First-principles data

| formula | system | theory | remark | result |
|---|---|---|---|---|
| OH-terminated SiO2(101) (α-cristobalite, single silanols, 4.9 OH nm⁻²) | etch step (*CH2)(*O)2SiF + HF(g) + NH3(g) → (*CH2)(*O)SiF2 + *OH + NH3(g) (HF breaking the Si-O back bond, with NH3 as the proton's relay; CH2 in place of one of the site's O neighbours), cell area 1.63 nm² | HSE06-D3(BJ)//r2SCAN+rVV10 with a CCSD(T) cluster correction | r2SCAN+rVV10 missed its lab check on barriers; a lower adsorbed state, with the proton already passed, may exist | E_act (adsorbed reactants → TS) 1.05 eV |
| β-Si3N4(0001) surface with 6.0 OH groups and 6.0 NH groups per nm² | etch step (*N)2(*NH)Si(OH) + HF(g) → (*N)2SiF(OH)···*NH2 (HF adding across the Si-N back bond (to *NH)), cell area 1.50 nm² | HSE06-D3(BJ)//r2SCAN+rVV10 with a ωB97M-V cluster correction | r2SCAN+rVV10 missed its lab check on barriers; the surface is metastable, as it has a lower form | E_act (adsorbed reactants → TS) 1.14 eV; E_TS (relative to separated reactants) 0.64 eV; reverse activation barrier measured from an intermediate state 0.22 eV |
| (2×1)-reconstructed Si(100) surface with each dimer atom capped by a single H | etch step (*Si)2(*SiH)Si(OH) + HF(g) → (*Si)(*SiH)SiF(OH) + *SiH (HF breaking the Si-Si back bond), cell area 1.18 nm² | r2SCAN+rVV10 | this method missed its lab check on barriers; a lower path may exist | E_act (adsorbed reactants → TS) 1.77 eV; E_TS (relative to separated reactants) 1.22 eV; energy barrier for the reverse reaction 2.03 eV |
| 2×1-reconstructed Si0.5Ge0.5(100) surface, one F per dimer atom | etch step (*Ge)2(*GeF)SiF + HF(g) → (*Ge)2SiF2 + *GeHF (HF breaking the Si-Ge dimer bond), initial bond lengths at one Si site: Si–F 1.59 Å, Si–Ge 2.38, 2.39, 2.46 Å, cell area 1.22 nm² | HSE06-D3(BJ)//r2SCAN+rVV10 | r2SCAN+rVV10 missed its lab check on barriers; one random arrangement of the alloy | E(TS) − E(adsorbed state) 1.36 eV; E_TS relative to the separated reactants 1.04 eV; energy barrier for the back reaction 2.49 eV |
| Ge(111), with one H on each top Ge atom | etch step (*Ge)3GeH + CF2(g) → (*Ge)2GeH-CF2-*Ge (CF2 inserting into the Ge-Ge back bond), 1.25 nm² cell | RPBE//r2SCAN+rVV10 | r2SCAN+rVV10 missed its lab check on barriers | E_act (adsorbed reactants → TS) 0.84 eV; E_TS (relative to separated reactants) 0.95 eV; energy barrier for the reverse reaction 1.02 eV; overall activation energy (maximum energy increase from any state to any subsequent state) 0.95 eV |
| amorphous Al2O3 with a surface F density of 7.2 nm⁻² | reaction F* + SiMe3(NMe2) → NMe2* + SiMe3F (SiMe3(NMe2) = (dimethylamino)trimethylsilane), surface cell area 1.11 nm² | ωB97M-V//r2SCAN+rVV10 | r2SCAN+rVV10 missed its lab check on barriers; one patch of a glass that a learned potential made; other bonds change too; the slab has a lower form | surface reaction barrier starting from the adsorbed state 1.95 eV; apparent activation energy relative to the separated reactants -0.05 eV |
| bare W(110) | reaction AlMe2(OiPr) → AlC4H10O* + CH3* (AlMe2(OiPr) = isopropoxodimethylaluminium), 1.13 nm² cell | RPBE//r2SCAN+rVV10 | r2SCAN+rVV10 missed its lab check on barriers; an unconfirmed saddle | surface reaction barrier starting from the adsorbed state 0.05 eV; apparent activation energy relative to the separated reactants -1.00 eV |
| unpassivated Rh(111) surface | reaction AlHMe2 → AlMe2* + H* (dissociative adsorption), 0.99 nm² supercell | r2SCAN+rVV10 | this method missed its lab check on barriers; a higher saddle may lie on the way; r2SCAN+rVV10's magnetism here may be an artefact; the saddle covers only a later part of the step | reaction barrier referenced to the starting point of the path 0.04 eV; TS energy vs. separated reactants -3.40 eV |
| clean (11-20) face of AlN | reaction Si (adatom) + Al (top layer) → Si (top layer) + Al (adatom) (an adatom's exchange into the top layer), 1.07 nm² supercell | rev-vdW-DF2//r2SCAN+rVV10 | not checked against measurements; its electronic state is in doubt | activation barrier 1.63 eV; activation energy for the back reaction 2.01 eV |
| hydrogenated amorphous silicon nitride (SiN:H) with 20% H (modelled as Si44N62H26) | reaction Si-N + H2O → Si-OH + H-N of one molecule with one Si-N bond, at one 1.74 Å bond picked for a low transition state, with the attacked Si bonded to 4 N, and the leaving N to 1 H and 2 Si at angles of 115° and 124° to the bond | PBE0-D3(BJ) on r2SCAN+rVV10 geometries | barely checked against measurements; the glass is a bond-switching model; probably about 0.2 eV too low, to judge by coupled cluster on molecules; next to no barrier is left with zero-point energy; the attacked bond doesn't fully break | E_act with respect to the molecule's most favorable state next to the bond 0.07 eV |
| clean (0001) facet of Ru | reaction BuSH → SBu* + H* (by S-H scission; BuSH = butanethiol), surface cell area 1.01 nm² | RPBE//r2SCAN+rVV10 | r2SCAN+rVV10 missed its lab check on barriers | surface reaction barrier starting from the adsorbed state 0.14 eV; apparent activation energy relative to the separated reactants -0.26 eV |
| amorphous Y2Si2O7 | reaction Y-O + H2O → Y-OH + H-O of one molecule with one Y-O bond, at one 2.37 Å bond picked as typical, with the attacked Y bonded to 7 O, and the leaving O to 1 Si and 2 Y at angles of 87° and 129° to the bond | r2SCAN on r2SCAN+rVV10 geometries | barely checked against measurements; a learned potential made the glass; other bonds change too; probably about 0.2 eV too low, to judge by coupled cluster on molecules; the search is unsure in glasses with a metal; next to no barrier is left with zero-point energy; the attacked bond doesn't fully break | E_act with respect to the molecule's most favorable state next to the bond 0.05 eV |
| otherwise H-covered GaN(0001), with one Al atom in the nearest like top site that isn't bonded to the site | reaction NH2* + H* → NH3(g) (recombinative desorption) at two neighbouring top atoms (Ga-NH2 and Ga-H), H on three top atoms in four, 1.05 nm² cell | r2SCAN+rVV10 | this method missed its lab check on barriers; the surface rearranged as it relaxed | reaction barrier referenced to the starting point of the path 1.68 eV; reverse activation energy from the adsorbed products 0.48 eV; E_a,overall incl. desorption (largest energy increase from any state to a later one) 2.95 eV |
| clean (110) facet of Mo | reaction SiMe3Cl → SiMe3* + Cl* (SiMe3Cl = chlorotrimethylsilane), surface cell area 1.12 nm² | RPBE//r2SCAN+rVV10 | r2SCAN+rVV10 missed its lab check on barriers | surface reaction barrier starting from the adsorbed state 0.66 eV; apparent activation energy relative to the separated reactants 0.86 eV |
| H-covered 4H-SiC(0001) with bilayer steps | reaction Cl(g) + H* → HCl(g) (abstraction by a radical) at a surface C atom at a step's edge, 2.62 nm² cell | rev-vdW-DF2//r2SCAN+rVV10 | r2SCAN+rVV10 missed its lab check on barriers; a barrierless path may exist; a higher saddle may lie on the way; other bonds change too | reaction barrier referenced to the starting point of the path 0.54 eV; TS energy vs. separated reactants -0.46 eV; activation energy of the reverse reaction starting from an intermediate 0.38 eV; E_a,overall incl. desorption (largest energy increase from any state to a later one) 0.84 eV |
| otherwise H-covered 4H-SiC(11-20) | reaction CH3* + H* → CH4(g) (recombinative desorption) at two bonded surface atoms (Si-CH3 and C-H), 1.07 nm² cell | r2SCAN+rVV10 | this method missed its lab check on barriers | activation barrier 3.46 eV; reverse activation energy from the adsorbed products 0.90 eV |